low-density a-InGaZnO₄ (ρ = 5.24 g/cm³), O atom (bonded to 1 In, 1 Ga and 1 Zn; 2.76 Å from the defect) at an O vacancy holding two H (charge 0; as two H on metals; the missing O was bonded to 2 Ga and 1 Zn; nearest metals Ga at 1.7 Å, Ga at 1.9 Å, Zn at 3.4 Å, In at 3.9 Å and Ga at 4.1 Å); r²SCAN (remark: such values missed their lab check; a learned potential made the glass); quadrupole coupling C_Q of ¹⁷O 5.63 MHz; field-gradient asymmetry η 0.44
OH-terminated α-cristobalite SiO₂(101) with 4.9 single Si-OH groups per nm², band of the bend of OH bonded to Si (mixed with the motion of the slab's own bonds; the 3rd highest in wavenumber of 3 such; one mode per cell) at the reacting site after the step O-H* + HfCp(NMe2)3 → O-Hf(C5H5)(NMe2)2* + HNMe2, slab model with a cell area of 1.6 nm²; rev-vdW-DF2 (remark: not checked against measurements; the product may have lower forms); infrared intensity (per cell, field normal to the surface) 3.6 km/mol